{"compound": "(100)-oriented BaMnFeAs2 surface", "space_group": "I-4m2, No. 119", "system": "t_film = 5.9 Å", "method": "DFT (PBEsol)", "calculated VBM–CBM gap [eV]": 0.0}
{"compound": "(100)-oriented ZrIr2In surface", "space_group": "I4/mmm, No. 139", "system": "t_film = 8.6 Å", "method": "v2-sregTM", "electronic DOS in a window of about ±0.2 eV centered on the Fermi energy [states/eV per atom]": 0.487}
{"compound": "SrAl2Se4", "space_group": "Cccm, No. 66", "system": "Hg on the Al site, sublattice concentration 1/16", "method": "r2SCAN meta-GGA", "cell parameter a [Å]": 6.283, "cell parameter along the b axis [Å]": 11.00, "c [Å]": 11.05, "mean distance between the dopant and its 4 nearest neighbours [Å]": 2.649, "relative change in volume per atom [%]": 0.594}
{"compound": "PtIn2", "space_group": "Fm-3m", "system": "Na substituting for Pt, 1 in 8", "method": "TM", "remark": "doubtful: it includes the strain energy of another functional's geometry", "ΔE_sub [eV]": 2.7}